ordered Sn0.25Ge0.75 (space group P6_3mc); GGA-PBEsol; lowest zone-center optical phonon frequency (negative if imaginary) 37.67 1/cm
CuAu-ordered AlGaAs2 (space group P-4m2); PET-MAD-S 1.6 (machine-learned potential); lowest zone-center optical phonon frequency (negative if imaginary) 91.62 1/cm